Task: estimate the ωB97M-V/C-PCM//B3LYP-D4 result for H2SO4-assisted hydrolysis of the Si–N bond in the silicon nitride cluster model SiF3-N(SiH3)2 in aqueous solution (1 M pre-complexed etchant, +3 explicit H2O, associative route) (remark: this method missed its lab check; the change with temperature is unreliable; ωB97M-V's Si-N barriers are far below those from measured etch rates).
Answer: log10 of the pseudo-first-order Eyring rate constant per bond in s⁻¹ at 80 °C and 1 mol/L preassociated etchant 3.2 and log10 of the pseudo-first-order Eyring rate constant per bond in s⁻¹ at 160 °C and 1 mol/L preassociated etchant 3.0

Q: What does rev-vdW-DF2 on r2SCAN+rVV10 geometries give for the reaction Si-O + H2 → Si-H + H-O of one molecule with one Si-O bond in amorphous SiO2 (at one 1.62 Å bond picked as typical, with the attacked Si bonded to 4 O, and the leaving O to 2 Si at an angle of 139° to the bond) (remark: not checked against measurements; a learned potential made the glass)?
A: The pre-reactive complex energy relative to the separated reactants (free molecule and empty glass) is 0.01 eV.

Task: estimate the rev-vdW-DF2 result for SiO on Si-terminated CoSi2(111).
Answer: shortest O-Si distance (adsorbate O, surface Si) 1.71 Å, shortest Si-Co distance (adsorbate Si, surface Co) 2.37 Å, shortest Si-Si bond length at the adsorbate/surface interface 2.52 Å and internal O-Si bond length of the adsorbate 1.70 Å

Q: What does r2SCAN give for Al5Ni2Zr [I4/mmm, #139] (remark: not checked against measurements)?
A: The spin-summed Fermi surface area is 18.3 Å⁻², the vF (Fermi-surface average) is 6.03 ×10⁵ m/s and the Fermi-level DOS per atom is 0.289 states/(eV atom).

Q: What does r2SCAN+rVV10 give for a free-standing α-Al2O3(0001) thin film (corundum, R-3c, 8 cation layers) (orientation given for a 4.8 × 4.8 × 13.0 Å bulk cell, each surface carrying 1 adsorbed HCl per 20 Å²) (remark: not checked against measurements)?
A: The surface stress component parallel to the 4.75 Å lattice vector (positive = tensile) is -1.67 N/m, the surface stress perpendicular to the 4.75 Å cell edge (tensile positive) is -2.83 N/m and the absolute in-plane shear surface stress parallel to the 4.75 Å cell edge is 0.30 N/m.

Task: estimate the r2SCAN+rVV10 result for the reaction N-H* + SiHCl3 → N-SiHCl2* + HCl on amorphous Si3N4 with 4.3 NH2 and 4.3 NH per nm² (1.16 nm² cell) (remark: not checked against measurements; its edge-sharing tetrahedra may be unusually reactive; one patch of a glass that a learned potential made; the adsorbed by-product has given its proton to another atom; the slab has a lower form).
Answer: ΔE_rxn (separated reactants → adsorbed products) -0.96 eV and product desorption energy 0.88 eV

Q: What does LAK on r2SCAN geometries give for an O atom (bonded to 4 Zn; 3.09 Å from the defect) at an O vacancy (charge 0; the missing O was bonded to 2 In and 1 Zn; nearest metals Zn at 1.6 Å, In at 1.9 Å, In at 2.3 Å, Zn at 2.7 Å and Zn at 3.1 Å) in amorphous In-Zn oxide (In:Zn = 1:3) (remark: such values missed their lab check; a learned potential made the glass; it may ionize in a larger cell)?
A: The ¹⁷O quadrupolar coupling constant C_Q is 1.56 MHz.

Task: estimate the PBEsol + harmonic transition-state theory on rescaled r2SCAN geometries and vibrations result for migration of the oxygen interstitial in ScAl3 [Pm-3m, #221] (remark: not checked against measurements).
Answer: base-10 logarithm of the diffusivity D (m²/s) at 100 °C -12.3, base-10 logarithm of the diffusivity D (m²/s) at 400 °C -9.7, base-10 logarithm of the diffusivity D (m²/s) at 800 °C -8.5, Arrhenius activation energy Ea of diffusion at 400 °C 0.42 eV and log10 D0 (D0 in m²/s, T = 400 °C) -6.5

Q: What does ωB97M-V//ωB97X-D3(BJ) give for the protonolysis reaction B(CH3)3(g) + HCl(g) → BCl(CH3)2(g) + CH4(g)?
A: The Eckart transmission coefficient for the highest-energy transition state at 100 °C is 2, the Eckart transmission coefficient for the highest-energy transition state at 200 °C is 1.5, the Eckart transmission coefficient for the highest-energy transition state at 300 °C is 1.3 and the Eckart transmission coefficient for the highest-energy transition state at 400 °C is 1.2.

Q: What does r2SCAN+rVV10 give for the reaction HfCl4 → HfCl3* + Cl* at a full inhibitor layer of CF3COOH (bound by CF3COOH → C2OF3* + O* + ½ H2; 3.4 per nm²), less one molecule per cell, on clean (110) facet of W (in-plane cell area 1.48 nm²) (remark: an unconfirmed saddle)?
A: The qB(reacting Hf, TS) from Bader charge analysis is 2.43 e and the qB(reacting Cl, TS) from Bader charge analysis is -0.59 e.

Q: What does HSE06 ΔSCF on r2SCAN+rVV10 geometries give for a surface O atom (bonded to H and Hf, and to Sn of the adsorbate; 0.1 Å above the adsorbate-free surface's top heavy atom) beside reacted Sn(NMe2)4 (turned into C8H25N4Sn (with H from the slab, on Hf and O)) on hydroxyl-covered monoclinic HfO2(-111) with OH densities of 2.3 nm⁻² (terminal) and 2.3 nm⁻² (bridging) (adsorbate coverage of 0.76 per nm²) (remark: its lab check passed, but had no case like this; other products may be lower)?
A: The O 1s XPS binding energy referred to the vacuum level of the surface before adsorption and calibrated to a single measured peak is 537.36 eV and the EB(O 1s) − EB(substrate O 1s) is 2.17 eV.

Task: estimate the r2SCAN+rVV10 result for tetragonal-phase (P4mm) BaTiO3(001) with RuO2-terminated SrRuO3(001) top and bottom contacts shorted together (17 cation planes thick, ending in BaO, cubic perovskite SrRuO3 strained to fit the film, abrupt single-domain model, planes counted from the interface that the polarization points away from) (remark: not checked against measurements).
Answer: Fermi-level density of states of cation layer 1 0.024 per eV per cation, Fermi-level density of states of cation layer 2 0.026 per eV per cation, Fermi-level density of states of cation layer 3 0.00094 per eV per cation, Fermi-level density of states of cation layer 4 0.0012 per eV per cation, Fermi-level density of states of cation layer 5 2.1e-05 per eV per cation and Fermi-level density of states of cation layer 6 6.4e-05 per eV per cation

Task: estimate the r2SCAN+rVV10 result for the reaction Mo(MeCp)(CO)2(NO) → Mo(MeCp)(CO)(NO)* + CO (Mo(MeCp)(CO)2(NO) = dicarbonyl(methylcyclopentadienyl)(nitrosyl)molybdenum) on Si(100)-2×1:H, with a single H on every dimer atom (in-plane cell area 1.18 nm²).
Answer: dTS(Mo–C) of the bond cleaved in the reaction 2.36 Å, lower limit of the transition-state imaginary frequency 167 cm^-1 and ZPE contribution to the energy of the transition state measured from the separated reactants -0.02 eV

Task: estimate the r2SCAN+rVV10 result for a single Rh adatom on suspended single-layer 1H-MoS2 containing one S vacancy in its upper face, at 4% biaxial tension (at the top of the penetration barrier).
Answer: height above the mid-plane of the sheet -0.96 Å, QB(Rh) -0.05 e, Hirshfeld atomic spin moment, Rh 0.03 μ_B, net spin magnetization 1 μ_B, r_min(Rh–S) 2.21 Å and r_min(Rh–Mo) 2.32 Å

Task: estimate the ωB97M-V/C-PCM//B3LYP-D4 result for Si–Si bond scission by HF2⁻ in water for the silicon model cluster SiH2(SiH3)–SiH3 (3 extra explicit H2O, [etchant] = 1 M, associative pathway) (remark: this method missed its lab check).
Answer: ΔGPC relative to isolated reactants (T = 25 °C) -58.7 kJ mol⁻¹

Q: What does LC-ωPBE-D3(BJ)/SMD//B3LYP-D4 give for the aqueous cleavage of the Ti-N bond of Ti(OOH)(OH)2-NHTi(OH)3 (a cluster model of titanium nitride in peroxide) by H3PO4 (3 additional explicit water molecules, 1 M etchant, pathway in which the metal first binds the incoming group) (remark: this method missed its lab check; includes the metal's uptake of water; the metal may hold too few waters; forms with a further bridge, which can be much lower, were left out)?
A: The G(reactant complex) − G(separated reactants) at 25 °C is -10.7 kJ mol⁻¹, the free energy of the Ti–O bond-forming transition state TS1 relative to the isolated reactants at 25 °C is 21.5 kJ mol⁻¹, the ΔG(INT1) at 25 °C relative to separated reactants (scissile bond intact, incoming non-water ligand coordinated to the metal) is 10.8 kJ mol⁻¹, the ΔG(separated reactants → Int2) at 25 °C, with the bond still intact and a new ligand other than water on the metal is -37.7 kJ mol⁻¹, the ΔG(separated reactants → Ti-N cleavage TS3) at 25 °C is -0.8 kJ mol⁻¹ and the ΔGPC relative to isolated reactants (T = 25 °C) is -85.1 kJ mol⁻¹.

Q: What does HSE06-D3(BJ)//r2SCAN+rVV10 give for the reaction As (second layer) + Ge (top layer) → As (top layer) + Ge (second layer) (direct exchange between the top two layers; the two bonded atoms swap places directly, with no adatom or vacancy to help) on unpassivated, adsorbate-free Ge(001) surface, 2×1 (in-plane supercell area 2.56 nm²) (remark: not checked against measurements; its electronic state is in doubt)?
A: The reaction energy (ΔE_rxn) is -0.48 eV.

Task: estimate the PBEsol ΔSCF on r2SCAN+rVV10 geometries result for a Hf atom (bonded to 4 O, and to Ru of the surface) of intact adsorbed Hf(OMe)4 on uncovered (0001) face of ruthenium (adsorbate coverage of 0.99 per nm²) (remark: not checked against measurements; less sure for a transition metal in a compound).
Answer: core-level Hf 4f7/2 binding-energy shift (relative to Hf bonded to 4 O in gaseous Hf(OMe)4, after adding the adsorbate-free surface's work function) -1.03 eV

Q: What does rev-vdW-DF2 give for H2O/MoSi2(110) (tetragonal phase, Mo/Si-terminated) (remark: this method missed its lab check on binding energies)?
A: The harmonic ΔG_ads at 200 °C, 10 Pa is 0.36 eV, the harmonic ΔG_ads at 300 °C, 10 Pa is 0.57 eV and the harmonic ΔG_ads at 400 °C, 10 Pa is 0.78 eV.

Task: estimate the r2SCAN result for an O atom (neighbours Ga at 1.88 Å (which has 4 O), In at 2.19 Å (6 O), In at 2.21 Å (5 O), In at 2.43 Å (5 O); 3.59 Å from the defect) at interstitial H (charge -1; as H on metal; nearest metals In at 1.9 Å, In at 2.2 Å, In at 2.5 Å, In at 3.4 Å and In at 3.6 Å) in amorphous 10:1:1 indium-gallium-zinc oxide (remark: such values missed their lab check; a learned potential made the glass; usually not the lowest form at this charge; includes a lasting rearrangement of the glass).
Answer: ¹⁷O quadrupolar coupling constant C_Q -3.36 MHz and asymmetry parameter η of the electric field gradient tensor 0.58

Task: estimate the r2SCAN result for the boron-hydrogen pair (B_Ga–H_i) in wurtzite GaN (charge +1, Cs symmetry, local vibrational mode: the 9th highest of 13, mostly of atoms other than the defect's H and B, in a phonon gap).
Answer: kinetic energy distribution (KED) fraction for the most strongly contributing of 3 N atoms located 1.52 Å from the defect B 0.41, mode kinetic energy fraction on N at 1.52 Å from the defect B atom (2nd highest value among 3 such neighbors) 0.38, modal KE fraction (N neighbour, 1.01 Å from defect H) 0.04 and proportion of the vibrational mode's kinetic energy carried by an N neighbour 1.52 Å away from the B of the defect (3rd greatest share of 3 such neighbours) 0.02

Task: estimate the r2SCAN + T-matrix and Boltzmann transport result for a nitrogen atom occupying an antimony lattice site (NSb) in zincblende AlSb (neutral, defect concentration 1 × 10²⁰ cm⁻³) (remark: this method missed its lab check).
Answer: LTC at room temperature with the defect modelled solely by its mass difference ΔM 32.1 W/(m K) and lattice thermal conductivity at room temperature with defect scattering from force-constant changes only 30.1 W/(m K)

Task: estimate the r2SCAN+rVV10//rev-vdW-DF2 result for dissociation of adsorbed TiHBr3 into adsorbed TiBr3 and an adsorbed H atom on Al-terminated γ-TiAl(110) (remark: this method puts whole depositions too far uphill; the energy of spin polarization is rev-vdW-DF2's; the slab's lower magnetic state isn't used).
Answer: ΔE_rxn (species adsorbed separately) -0.03 eV

Q: What does r2SCAN+rVV10 on r2SCAN geometries give for an extra Sr atom in organosilicate glass (SiCOH) with CH2 as a quarter of its bridges (charge +1, Fermi level at mid-gap, mean over cells' lowest sites) (remark: not checked against measurements; the glass is a bond-switching model)?
A: The incorporation energy with respect to bulk Sr is -0.51 eV and the solution energy relative to a free Sr atom is -2.49 eV.

Task: estimate the r2SCAN+rVV10//rev-vdW-DF2 result for the surface dissociation step Co(CH2CHCH2)* + * → Co(CH2CHCH)* + H* on Al/Co-terminated CoAl(110) (remark: this method puts whole depositions too far uphill; the energy of spin polarization is rev-vdW-DF2's; the program warned about an electronic state; the slab's lower magnetic state isn't used).
Answer: ΔE_rxn (species adsorbed separately) -0.03 eV

Task: estimate the r2SCAN result for interstitial hydrogen in low-density amorphous InGaZnO4 (4.75 g/cm³) (mean of O bonded to 1 Ga and 3 Zn) (remark: a learned potential made the glass; not checked against measurements).
Answer: E − ⟨E⟩ over O sites at q = +1 0.01 eV

Q: What does HSE06 on r2SCAN+rVV10 geometries give for an isolated slab with 6 metal-atom layers built from bulk non-polar Pbcn ZrO2 in the (100) orientation (ε∥ = +1.5% (biaxial), both faces clean, (hkl) in the 5.0 × 5.6 × 5.2 Å setting) (remark: not checked against measurements)?
A: The ΔE_bulk of the parent crystal at the same strain vs. the strain-free m-phase (P21/c) is 104.8 meV per cation.

Q: What does HSE06 give for an interstitial aluminum atom (Al_i) in c-In2O3 (lowest-energy structure on the migration pathway) (remark: not checked against measurements)?
A: The V_rel (q = +3, EF = VBM) is 20.7 Å^3 and the relaxation volume of the defect with charge +3, electron chemical potential at the CBM is 38.5 Å^3.

Task: estimate the r2SCAN-D4//ωB97X-D3(BJ) result for the gas-phase dissociation Mg(allyl)2 → Mg(allyl) + allyl (remark: not checked against measurements).
Answer: D_0 2.01 eV

Task: estimate the r2SCAN result for InP [F-43m, #216] (pulled along [111] under a steady isostatic pressure of 4 GPa, otherwise free to deform, stress and strain zeroed after pressurization).
Answer: effective elastic modulus of the slowest sound wave at tensile strain ε = 10% 16.2 GPa and effective elastic modulus of the slowest sound wave at tensile strain ε = 15% 12.6 GPa

Q: What does ωB97M-V//ωB97X-D3(BJ) give for the gas-phase dissociative electron attachment e⁻ + AsH2(iPr) → AsH2⁻ + iPr (remark: not checked against measurements)?
A: The thermochemical threshold at 0 K is 1.24 eV.

Q: What does HSE06 on r2SCAN+rVV10 geometries give for the anatase polymorph of TiO2 with substitution of 2 Ti by Y and 2 O by F in every 8 formula units (most stable configuration found, cell and ions fully relaxed, P-1 symmetry) (remark: not checked against measurements; the anatase cell is partly reconstructed)?
A: The calculated Eg is 4.07 eV.